Within GGA-PBEsol, Hf3GeO8 (P-4m2) (remark: without LO-TO splitting) is found to have a highest phonon wavenumber at q = 0 (without LO–TO splitting) of 724 cm⁻¹. CuMn₃F₈ (No. 111) was studied in PET-OMat-S (machine-learned potential) (remark: without LO-TO splitting), where its highest phonon wavenumber at q = 0 (without LO–TO splitting) equals 406 cm⁻¹.